DFT results

[LDA] marcasite-type RuSb2 (010) surface, thickness t = 13.3 Å (remark: doubtful: it includes the strain energy of another functional's geometry): surface energy σ = 1.50 J/m^2
[PBEsol] Ga3AlSb4 in Cm, (010) surface, 4.3 Å film: surface energy σ = 0.48 J/m^2
[PET-OMat-S (machine-learned potential)] pyrite-type PdSb2 (001) surface, thickness t = 12.9 Å: surface energy σ = 0.48 J/m^2
[r2SCAN] VO2(R), (100) surface, thickness t = 11.3 Å (remark: doubtful: it includes the strain energy of another functional's geometry): surface energy σ = 0.68 J/m^2
[LDA] scandium gallium oxide (ScGaO3) in C2/m, monoclinic, (100) surface, thickness t = 6.3 Å (remark: doubtful: it includes the strain energy of another functional's geometry): surface energy σ = 0.76 J/m^2
[PBEsol] Al4N3F3 (100) surface in C2, monoclinic, thickness t = 8.1 Å: surface energy σ = 1.85 J/m^2
[LAK] rock-salt LiCl in Fm-3m, (110) surface, 19.7 Å film (remark: doubtful: it includes the strain energy of another functional's geometry): surface energy σ = 0.43 J/m^2
[PBE] Sn2SeTe (11-20) surface in R-3m, rhombohedral, thickness t = 4.3 Å (remark: doubtful: it includes the strain energy of another functional's geometry): surface energy σ = 0.14 J/m^2
[SevenNet-l3i5 (machine-learned potential)] ZrWC in P3m1, (11-20) surface, 4.7 Å film: surface energy σ = 2.91 J/m^2
[PBEsol] MgCd3SSe3 (11-20) surface in R3m, rhombohedral, thickness t = 10.6 Å: surface energy σ = 0.39 J/m^2
[PET-OMat-S (machine-learned potential)] wurtzite BeO in P63mc, (10-10) surface, 4.7 Å film: surface energy σ = 0.81 J/m^2
[PBE] zinc-blende GaN in F-43m, (110) surface, 6.4 Å film: surface energy σ = 1.68 J/m^2
[PBEsol] intermetallic GdCuAl3 (100) surface in I4mm, tetragonal, thickness t = 8.3 Å: surface energy σ = 1.52 J/m^2
[PBE] hafnium zirconium titanium nitride (HfZrTiN3) in Imm2, orthorhombic, (010) surface, thickness t = 6.7 Å (remark: doubtful: it includes the strain energy of another functional's geometry): surface energy σ = 1.36 J/m^2
[LDA] In2GaSb2As (010) surface in Imm2, orthorhombic, thickness t = 13.3 Å (remark: doubtful: it includes the strain energy of another functional's geometry): surface energy σ = 0.58 J/m^2
[PBE] intermetallic CoNiCu (010) surface in Imm2, orthorhombic, thickness t = 7.0 Å (remark: doubtful: it includes the strain energy of another functional's geometry): surface energy σ = 2.39 J/m^2
[PBEsol] In2PAs (11-20) surface in P3m1, trigonal, thickness t = 6.3 Å: surface energy σ = 0.57 J/m^2
[PET-OMAD-S (machine-learned potential)] Pd2GeSi (100) surface in Pmn21, orthorhombic, thickness t = 6.9 Å: surface energy σ = 1.38 J/m^2
[MACE-MPA-0 (machine-learned potential)] CuBiOTe (100) surface in P4/nmm, tetragonal, thickness t = 6.0 Å: surface energy σ = 0.31 J/m^2
[LDA] cadmium mercury telluride (Cd3HgTe4) in Cm, monoclinic, (010) surface, thickness t = 9.2 Å (remark: doubtful: it includes the strain energy of another functional's geometry): surface energy σ = 0.28 J/m^2
[rev-vdW-DF2] Ta2Nb2BC in P-3m1, (10-10) surface, 5.4 Å film (remark: doubtful: it includes the strain energy of another functional's geometry): surface energy σ = 2.72 J/m^2
[PBE] intermetallic CoAgSn2 (010) surface in Pmn21, orthorhombic, thickness t = 13.8 Å: surface energy σ = 0.57 J/m^2
[PBEsol] CsLaSi4 in C2221, (110) surface, 6.7 Å film: surface energy σ = 0.21 J/m^2
[PBE+D3(BJ)] cesium rubidium chloride (CsRbCl2) in P4/mmm, tetragonal, (110) surface, thickness t = 10.1 Å (remark: doubtful: it includes the strain energy of another functional's geometry): surface energy σ = 0.16 J/m^2
[PET-OMAD-S (machine-learned potential)] AlGaAs2 in P-4m2, (100) surface, 10.2 Å film: surface energy σ = 0.71 J/m^2
[r2SCAN] Pb6SeTe5 (10-10) surface in P-3m1, trigonal, thickness t = 7.8 Å: surface energy σ = 0.36 J/m^2
[EAM (force field)] Pd (111) surface, thickness t = 6.7 Å: surface energy σ = 1.22 J/m^2 [experiment: Pd (fcc, Fm-3m): mean surface energy = 2.1 J/m²]
[PBE] aluminum tantalum oxide (AlTaO4) in P2/c, monoclinic, (001) surface, thickness t = 4.9 Å: surface energy σ = 1.22 J/m^2
[PET-MAD-S 1.6 (machine-learned potential)] scandium indium nitride (ScInN2) in P4/mmm, tetragonal, (110) surface, thickness t = 9.1 Å: surface energy σ = 1.13 J/m^2
[r2SCAN] BaAu2PbO4 in C2/m, (010) surface, 3.8 Å film (remark: doubtful: it includes the strain energy of another functional's geometry): surface energy σ = 0.40 J/m^2
[MACE-MPA-0 (machine-learned potential)] CoFe in Cmmm, (010) surface, 6.0 Å film: surface energy σ = 2.29 J/m^2
[PBEsol] gallium aluminum nitride (GaAlN2) in P3m1, trigonal, (11-20) surface, thickness t = 4.7 Å: surface energy σ = 2.23 J/m^2